First-principles data

* orthorhombic FrZnI₃(010) (space group Cmc2₁), 22.1-Å-thick slab: DFT-HSE06 computed band-gap energy 4.10 eV
* Sc4GeCBi (space group P21/m), neutral Ge interstitial, 28-atom cell, from the pure elements: PET-OMAD-S (machine-learned potential) defect formation energy 0.77 eV
* trigonal La₉Al₃O₂ (space group P-3m1), F_O, substituted fraction x = 1/4: DFT-PBEsol energy of substitution 0.90 eV
* Y2Nb2C3 (space group P-1): DFT-r2SCAN cell length a 3.406 angstrom, b-axis length 5.797 angstrom, c-axis length 6.104 angstrom
* La5Se4S (space group I4/mmm), (100) surface, 4.2 Å film: DFT-r2SCAN average nearest-neighbor distance 2.882 angstrom, slab thickness d between the centres of the outermost atoms 2.634 angstrom, shortest nearest-neighbor distance 2.772 angstrom
* triclinic Sc₂CuS₂Te₂O₁₄ (space group P-1): DFT-r2SCAN maximum site-projected spin moment 0.675 μ_B
* tetragonal Cr₂B (space group I4/mcm): PET-OMat-S (machine-learned potential) E_form -0.38 eV/atom
* orthorhombic ordered Zr₀.₇₅Ti₀.₂₅O₂(010) (space group Cmmm), 10.2-Å-thick slab: SG4 (remark: doubtful: it includes the strain energy of another functional's geometry) γ_surf 0.95 J/m2
* rhombohedral BaTi₄S₈ (space group R-3m): DFT-PBEsol E_form -1.60 eV/atom
* cubic BaFeO3 (space group Pm-3m), As substituting for Fe, 1 in 7: DFT-PBEsol energy of substitution -0.02 eV
* ZrVSe4 (space group P2/m), sheet, 1 layer: TM work function φ 5.58 eV
* orthorhombic ordered ZnS₀.₆Se₀.₄(100) (space group Imm2), 5.8-Å-thick slab: DFT-HSE06 computed minimum vertical band gap 3.362 eV